Calculated properties

Crystal	Method	Remark	Ir-P distance in the transition state (breaking bond) [Å]	Magnitude of the transition state's imaginary frequency (rigid slab) [cm-1]	Net Bader charge on the adsorbate in the transition state [e]	Zero-point correction to the forward barrier [eV]
dissociation step *IrH(PF₃)₄ → *IrH(PF₃)₃ + *PF₃ on the (110) facet of IrAl terminated by both Al and Ir	rev-vdW-DF2	a lower path, on which other bonds change too, may exist	2.81	35	-0.19	-0.05